Computed values

[r2SCAN] In7P2As5 (R3m): average volume per atom = 27.7 Å³ per atom
[PET-OMAD-S (machine-learned potential)] zeta′-SnAu5, at 15 GPa: minimum optical phonon frequency ω_min at the Γ point (imaginary modes negative) = 50.83 1/cm